LDA (VWN) predicts that MnFeGe (Pmmn) (at 8 GPa) has a DOS near E_F (about ±0.2 eV) of 0.668 states/eV per atom, a degree of spin polarisation around E_F of -32.81 % and a maximum local spin moment of 2.599 μ_B.